Calculated properties

At the optB88-vdW//rev-vdW-DF2 level, Sc(Me-amd)3 adsorbed on Sc/Si-terminated ScSi(010) (axes c < a < b) (Me-amd: N,N'-dimethylacetamidinate) (remark: the same calculation in rev-vdW-DF2 missed its lab check on binding energies) shows a harmonic free energy of adsorption at 10 Pa (200 °C) of -2.40 eV, a harmonic free energy of adsorption at 10 Pa (300 °C) of -2.01 eV and a harmonic free energy of adsorption at 10 Pa (400 °C) of -1.63 eV.
According to r2SCAN+rVV10//rev-vdW-DF2, CHCOH(ads) on Rh(100) (remark: the same calculation in rev-vdW-DF2 missed its lab check on binding energies) has a harmonic free energy of adsorption at 10 Pa (200 °C) of -2.98 eV, a harmonic free energy of adsorption at 10 Pa (300 °C) of -2.70 eV and a harmonic free energy of adsorption at 10 Pa (400 °C) of -2.42 eV.